Calculations on Cu2La4Te3 (10-1) (space group C2/m) with DFT (PBEsol) yield a work function Φ of 3.21 eV.
With r2SCAN meta-GGA, we obtain for Co2Nb2NiSi3Ti (012) (space group Pnma) (spin polarization neglected) a work function Φ of 4.18 eV.